Calculated properties

* CH₃CCCCH adsorbed on the Mo(110) surface: detailed balance with unit sticking on r2SCAN+rVV10//rev-vdW-DF2 (remark: the same calculation in rev-vdW-DF2 missed its lab check on binding energies) log10 of the thermal desorption rate constant k_des in s⁻¹ at 200 °C -46.4, log10 of the thermal desorption rate constant k_des in s⁻¹ at 300 °C -35.0, log10 of the thermal desorption rate constant k_des in s⁻¹ at 400 °C -27.0